Computed values

compound  symmetry  system  functional  remark  result
rutile TiO2  -  uniaxial strain ∥ [001]: -2.4%  GGA-PBE  -  ΔE vs. the undeformed cell 7.598 meV/atom; uniaxial stress σ (positive in tension) -9.546 GPa
AgCoSi2  Pmc21, orthorhombic  -3% biaxial strain in (100), no Poisson relaxation  MACE-MPA-0 (machine-learned potential)  doubtful: it relaxed to a cell whose proportions differ from the given one's by over 8%  ΔE vs. the undeformed cell 26.15 meV/atom; mean in-plane normal stress in the tension-positive convention -11.17 GPa
ordered ZrPCl0.5Br0.5  -  2D sheet, under an in-plane biaxial strain of +2%  AM05  -  ΔE vs. the undeformed cell 3.432 meV/atom; mean in-plane 2D stress (positive = tensile) 1.262 N/m
AlGa6As7  R3m, rhombohedral  uniaxial strain ∥ [1-100]: +3%  GFN1-xTB (tight binding)  -  ΔE vs. the undeformed cell 5.050 meV/atom; uniaxial stress σ (positive in tension) 2.281 GPa
MoSnS4  P-6m2, hexagonal  uniaxial strain ∥ [0001]: +1.5%  PET-OMat-S+D3(BJ) (machine-learned potential)  -  ΔE vs. the undeformed cell 0.700 meV/atom; uniaxial stress σ (positive in tension) 0.713 GPa
L21 AlCo2Cr  -  (111)-plane biaxial strain: +0.5%  MACE-MPA-0 (machine-learned potential)  -  ΔE vs. the undeformed cell 0.674 meV/atom; mean in-plane normal stress in the tension-positive convention 1.839 GPa
Sr3HfTi2O9  P4/mmm  +1.2% uniaxial strain along [001]  SevenNet-0 (machine-learned potential)  -  ΔE vs. the undeformed cell 1.495 meV/atom; uniaxial stress σ (positive in tension) 3.051 GPa
Ge5Si  P3m1, trigonal  (11-20)-plane biaxial strain: +1.5%  Tersoff (force field)  -  ΔE vs. the undeformed cell 5.473 meV/atom; mean in-plane normal stress in the tension-positive convention 2.569 GPa